scandium indium nitride Sc5InN6 [C2/m]
functional: PBE
directionally averaged hole effective mass (harmonic mean): 0.481 mₑ

SnSi3C4 [P-43m]
functional: PBE
directionally averaged hole effective mass (harmonic mean): 0.598 mₑ
arithmetic mean of the Voigt and Reuss shear moduli: 145.9 GPa
Hill-averaged Young's modulus: 347.2 GPa
maximum zone-centre vibrational frequency of the computational cell: 772.4 1/cm
mixing enthalpy with respect to F-43m SiC and F-43m SnC: 92.87 meV per atom
ν (Hill average): 0.190

In3Al3Sb2PAs3 [P31m]
functional: PBE
directionally averaged hole effective mass (harmonic mean): 0.151 mₑ

Ba2Sc4HfZrO12 [Pm]
functional: LDA
remark: doubtful
directionally averaged hole effective mass (harmonic mean): 1.536 mₑ

In4Ga2Se5S [Cm], sheet, 2 layers
functional: LDA
directionally averaged hole effective mass (harmonic mean): 2.372 mₑ

Al3GaAs2Sb2 [Pmm2]
functional: PBE+D3(BJ)
directionally averaged hole effective mass (harmonic mean): 0.152 mₑ

magnesium beryllium oxide MgBe3O4 [Cm]
functional: PBEsol+D3(BJ)
remark: doubtful
directionally averaged hole effective mass (harmonic mean): 1.496 mₑ

Sn3S2Se4 [R3], ultrathin sheet, number of layers: 1
functional: LDA
directionally averaged hole effective mass (harmonic mean): 0.658 mₑ

Cu2WS2Se2 [Fmm2]
functional: PBE
directionally averaged hole effective mass (harmonic mean): 0.697 mₑ

ZrNBr [R-3m], ultrathin sheet, number of layers: 1
functional: PBE+D3(BJ)
directionally averaged hole effective mass (harmonic mean): 1.674 mₑ

SnGeSi4 [Imm2]
functional: GLLB-SC
directionally averaged hole effective mass (harmonic mean): 0.177 mₑ

SrHBr [P4/nmm]
functional: GLLB-SC
directionally averaged hole effective mass (harmonic mean): 0.915 mₑ